formula  symmetry  method  bulk modulus B_0 [GPa]  measured
CaO₆RuZr  P-31c  r²SCAN  107  -
rhodium monotelluride (RhTe)  P2₁/c  r²SCAN  110  -
In₂NOSr₆  Fm-3m  r2SCAN+rVV10  43  -
C14 MgZn₂  -  r²SCAN  76  bulk modulus 59.4 GPa (C14)